H3LiN4W2 in P3m1 / HSE / calculated energy gap: 1.40 eV